Computed values

When the reaction MoCl5 → MoCl4* + Cl* at a full inhibitor layer of 2,2,6,6-tetramethyl-3,5-heptanedione (enol) (bound by Hthd → C11H19O2* + ½ H2; 1.3 per nm²), less one molecule per cell, on bare Mo(110) surface (1.54 nm² cell) is calculated with r2SCAN+rVV10 (remark: not checked against measurements), the reaction energy to the adsorbed products, relative to the separated reactants is -7.71 eV.
When the reaction Ru(Me-amd)(CO)2* → Ru(Me-amd)(CO)* + CO* on Ru(0001) (Me-amd: N,N'-dimethylacetamidinate) is calculated with rev-vdW-DF2 (remark: this method puts whole depositions too far uphill), the ΔE of reaction with adsorbates at infinite separation is 0.04 eV.